Calculated properties

The (110) surface of Hf4VN4 [I4/m] (9.8 Å film) was studied in GGA-PBEsol, where its specific surface energy equals 2.97 J/m².
Within HSE, the (100) TlAsSe3 surface [P21] (19.1-Å-thick slab) (remark: doubtful: it includes the strain energy of another functional's geometry) is found to have a specific surface energy of 0.24 J/m².
Within PET-MAD-S 1.6 (machine-learned potential), the (110) AgAt surface [F-43m] (7.0-Å-thick slab) is found to have a specific surface energy of 0.02 J/m².
Within HISS, the (110) half-Heusler MgPdSb surface (11.1-Å-thick slab) (remark: doubtful: it includes the strain energy of another functional's geometry) is found to have a specific surface energy of 0.94 J/m².
The (110) surface of TiVCoAl [F-43m] (10.5 Å film) was studied in MACE-MPA-0+D3(BJ) (machine-learned potential), where its specific surface energy equals 2.87 J/m².
the (010) Ba2BiNbO6 surface [C2/m] (9.0-Å-thick slab) was studied in GGA-PBEsol, where its specific surface energy equals 0.83 J/m².
Within r²SCAN, the (10-10) YNiIn surface [P-62m] (19.1-Å-thick slab) is found to have a specific surface energy of 1.50 J/m².
the (10-10) Na3Ba3PBi2 surface [P-62m] (21.7-Å-thick slab) was studied in LDA (remark: doubtful: it includes the strain energy of another functional's geometry), where its specific surface energy equals 0.64 J/m².
the (100) BaAgSi surface [Immm] (8.9-Å-thick slab) was studied in BLYP (remark: doubtful: it includes the strain energy of another functional's geometry), where its specific surface energy equals 0.57 J/m².
Within BLYP, the (001) Ti3Al surface [Pmmn] (10.1-Å-thick slab) (remark: doubtful: it includes the strain energy of another functional's geometry) is found to have a specific surface energy of 1.70 J/m².
the (110) full-Heusler TiRu2Ge surface (6.4-Å-thick slab) was studied in HSE (remark: doubtful: it includes the strain energy of another functional's geometry), where its specific surface energy equals 2.71 J/m².
Within r2SCAN+rVV10, the (110) surface of Rb2PdF3Br [Amm2] (7.2 Å film) (remark: doubtful: it includes the strain energy of another functional's geometry) is found to have a specific surface energy of 0.33 J/m².
the (100) KLi2SbSe4 surface [I-42m] (3.5-Å-thick slab) was studied in GGA-PBEsol, where its specific surface energy equals 0.27 J/m².
the (110) MnFe3PtNi3 surface [P4mm] (7.3-Å-thick slab) was studied in SevenNet-0 (machine-learned potential), where its specific surface energy equals 1.53 J/m².
Within GGA-PBEsol, the (010) surface of Pb2CdSe2Te [Immm] (12.1 Å film) is found to have a specific surface energy of 0.20 J/m².
Within r2SCAN+rVV10, the (010) HfNiGe surface [Pnma] (7.7-Å-thick slab) is found to have a specific surface energy of 2.59 J/m².
Within GGA-PBEsol, the (001) Ba2GaSe surface [Cmcm] (9.1-Å-thick slab) is found to have a specific surface energy of 0.62 J/m².
the (100) CaZrIr2Al surface [I-4m2] (6.3-Å-thick slab) was studied in MACE-MPA-0 (machine-learned potential), where its specific surface energy equals 1.28 J/m².
Within r²SCAN, the (11-20) V3PO7 surface [R3m] (4.0-Å-thick slab) is found to have a specific surface energy of 1.64 J/m².
The (001) surface of NiTi [P21/m] (13.9 Å film) was studied in PET-OMat-S (machine-learned potential), where its specific surface energy equals 1.63 J/m².
Within r²SCAN, the (110) Mg3HfNi4 surface [P4/mmm] (8.7-Å-thick slab) is found to have a specific surface energy of 1.44 J/m².
Within SevenNet-0 (machine-learned potential), the (10-11) surface of KSnF3 [R-3] (10.7 Å film) is found to have a specific surface energy of 0.30 J/m².
The (001) surface of Sr2Sn [Pnma] (10.0 Å film) was studied in SOGGA (remark: doubtful: it includes the strain energy of another functional's geometry), where its specific surface energy equals 0.58 J/m².
The (110) surface of Mo4Rh5Zn [P4/mmm] (5.8 Å film) was studied in PET-MAD-S 1.6 (machine-learned potential), where its specific surface energy equals 2.93 J/m².